We ran r2SCAN+rVV10 on ScSbS₃ (R3̄) and found that its calculated smallest valence-to-conduction band separation at the same k-point is 1.38 eV.